Calculated properties

crystal	symmetry	method	result
Ga3Pt4TiSr2	#115	DFT-r2SCAN	mean Bader basin volume (Sr) 17.6 Å³; mean Bader basin volume (Ti) 11.6 Å³; mean Bader basin volume (Pt) 25.9 Å³; mean Bader basin volume (Ga) 15.4 Å³
ReAg3Br6Cl2	#12	r2SCAN+rVV10	quadrupole coupling size (Cl) 26.7 MHz; highest NQR line (Cl) 14.1 MHz